DFT results

Q: What does HSE06 give for trigonal La7Ti8Sb9O48 in P3?
A: The formation energy from the elements is -2.60 eV per atom.

Task: estimate the r2SCAN result for orthorhombic AcAlP2 in Pnma.
Answer: formation energy from the elements -1.17 eV per atom

Task: estimate the r²SCAN+rVV10 result for trigonal TeS in P3_121.
Answer: formation energy from the elements 0.05 eV per atom

Task: estimate the r2SCAN result for hexagonal ZrMoN2 in P6_3/mmc.
Answer: formation energy from the elements -0.94 eV per atom